cubic strontium titanate, N-for-O substitution (N_O); DD-RSH-CAM (remark: this method missed its lab check); (3+/2+) charge transition level above the VBM: 1.67 eV; (3+/2+) charge transition level below the CBM: 2.59 eV; (2+/-) charge transition level above the VBM: 2.19 eV; (2+/-) charge transition level below the CBM: 2.08 eV
wurtzite AlN (P63mc), As on Al's site, in its lowest form at each charge; HSE (remark: not checked against measurements); (2+/0) charge transition level above the VBM: 3.28 eV; pressure coefficient of the energy separation from the VBM up to the (+2/0) level: 20 meV/GPa; pressure coefficient of E_C − ε(+2/0): 24 meV/GPa
diamond cubic Si (Fd-3m), Al on Si's site next to interstitial C, in its lowest form at each charge; r²SCAN; (0/-) charge transition level above the VBM: 0.56 eV; pressure coefficient of the energy separation from the VBM up to the (0/-1) level: 2 meV/GPa; pressure coefficient of E_C − ε(0/-1): -19 meV/GPa
β-silicon nitride (P63/m), pair made of a N vacancy and a Si vacancy (V_N–V_Si), at the N site with 3 Si neighbors (average distance 1.73 Å), spin moment 1 μB in the 0 charge state and 0 μB in the -1 charge state, with the -1 charge state in a metastable structure; HSE; (0/-) charge transition level above the VBM: 1.67 eV; (0/-) charge transition level below the CBM: 4.10 eV
2H-tungsten disulfide (P63/mmc), Ge-for-S substitution (Ge_S); HSE; (0/-) charge transition level above the VBM: 0.20 eV; (0/-) charge transition level below the CBM: 1.39 eV; (-/2-) charge transition level above the VBM: 1.05 eV; (-/2-) charge transition level below the CBM: 0.54 eV
wurtzite BeO (P63mc), F on O's site next to interstitial H, in its lowest form at each charge; r²SCAN (remark: the pair may not be bound; not checked against measurements); (2+/0) charge transition level above the VBM: 3.50 eV; pressure coefficient of the energy separation from the VBM up to the (+2/0) level: 1 meV/GPa; pressure coefficient of E_C − ε(+2/0): 48 meV/GPa
zinc-blende GeSi, Ir-for-Si substitution (Ir_Si), chemically ordered alloy, most stable configuration at every charge state; DD-r2SCAN (remark: not checked against measurements); (+/0) charge transition level above the VBM: 0.53 eV; pressure coefficient of the energy separation from the VBM up to the (+1/0) level: 0 meV/GPa; pressure coefficient of E_C − ε(+1/0): -16 meV/GPa
Br-for-Se substitution in a freestanding 2H-phase WSe2 monolayer; r2SCAN+rVV10 (remark: such values missed their lab check); (+/0) charge transition level above the VBM: 1.14 eV; (+/0) charge transition level below the CBM: 0.57 eV; vacuum-aligned ε(+1/0): -4.21 eV; (0/-) charge transition level above the VBM: 1.76 eV; (0/-) charge transition level below the CBM: -0.06 eV; vacuum-aligned ε(0/-1): -3.59 eV
zinc-blende aluminum arsenide (F-43m), As-on-Al antisite defect (As_Al), lowest-energy structure taken separately for each charge; r²SCAN (remark: not checked against measurements); (2+/+) charge transition level above the VBM: 0.38 eV; pressure coefficient of the energy separation from the VBM up to the (+2/+1) level: 18 meV/GPa; pressure coefficient of E_C − ε(+2/+1): -37 meV/GPa
monolayer phosphorene (free-standing) containing F_P; r2SCAN+rVV10+SOC (remark: such values missed their lab check); (0/-) charge transition level above the VBM: 1.23 eV; (0/-) charge transition level below the CBM: -0.20 eV; vacuum-aligned ε(0/-1): -3.97 eV
substitutional Se on the Hf site in freestanding 1T-HfSe2 monolayer; dielectric-dependent range-separated hybrid r2SCAN (remark: such values missed their lab check); (0/2-) charge transition level above the VBM: 1.72 eV; (0/2-) charge transition level below the CBM: 0.33 eV; vacuum-aligned ε(0/-2): -4.77 eV
a vacancy of S beside a vacancy of S in the same plane in free-standing monolayer WSSe (Janus 2H); HSE (remark: such values missed their lab check); (0/-) charge transition level above the VBM: 1.83 eV; (0/-) charge transition level below the CBM: 0.41 eV; vacuum-aligned ε(0/-1): -3.99 eV